1. a-SiO<sub>2</sub> with an OH site density of 4.1 sites/nm², reaction [CHO2]* + HfCl4 → Cl* + [CHO2]HfCl3 at a full inhibitor layer of HCOOH (bound by HCOOH + OH* → CHO2* + H2O; 4.1 per nm²), 1.45 nm² cell: optB88-vdW//r2SCAN+rVV10 (remark: not checked against measurements; from a constrained structure, not a true saddle; one patch of a glass that a learned potential made; the slab has a lower form) saddle-point energy relative to the isolated reactants 0.01 eV, ΔE‡ (from the adsorbed state) 1.28 eV
2. Ru(0001) (clean surface), reaction HfCp(NMe2)3 → Hf(C5H5)(NMe2)2* + NMe2* (HfCp(NMe2)3 = (cyclopentadienyl)tris(dimethylamido)hafnium) at a full inhibitor layer of 3-hexyne (bound by hexyne → C6H9* + ½ H2; 3.2 per nm²), 1.57 nm² cell: optB88-vdW//r2SCAN+rVV10 (remark: not checked against measurements; from a constrained structure, not a true saddle; the inhibitors move aside, over an unknown barrier) saddle-point energy relative to the isolated reactants 2.78 eV, ΔE‡ (from the adsorbed state) 3.82 eV, change in transition-state energy on inhibition, inhibited minus uninhibited, most favourable site on each surface 4.49 eV
3. W(110) (clean surface), reaction Hf(MeCp)2Me(OMe) → C14H19HfO* + H* (by C-H scission; Hf(MeCp)2Me(OMe) = methoxo(methyl)bis(methylcyclopentadienyl)hafnium) at a full inhibitor layer of pyridine (bound by pyridine → C5H4N* + ½ H2; 4.7 per nm²), less one molecule per cell,, 1.48 nm² cell: optB88-vdW//r2SCAN+rVV10 (remark: not checked against measurements; the reference layer relaxed to a lower form) saddle-point energy relative to the isolated reactants 0.66 eV, ΔE‡ (from the adsorbed state) 1.73 eV, change in transition-state energy on inhibition, inhibited minus uninhibited, most favourable site on each surface 2.90 eV
4. OH/NH-covered β-Si<sub>3</sub>N<sub>4</sub>(0001), with 6.0 OH nm⁻² and 6.0 NH nm⁻², reaction [C4H12NSi]* + Ru(tmm)(CO)3 → [C4H12NSi]Ru(tmm)(CO)2* + CO (Ru(tmm)(CO)3 = tricarbonyl(trimethylenemethane)ruthenium) at a full inhibitor layer of bis(dimethylamino)dimethylsilane (bound by SiMe2(NMe2)2 + H* → SiC4H12N* + C2H7N; 2.0 per nm²), less one molecule per cell,, 1.50 nm² cell: HSE06-D3(BJ)//r2SCAN+rVV10 (remark: not checked against measurements; an unconfirmed saddle; the slab has a lower form) saddle-point energy relative to the isolated reactants 1.72 eV, ΔE‡ (from the adsorbed state) 2.52 eV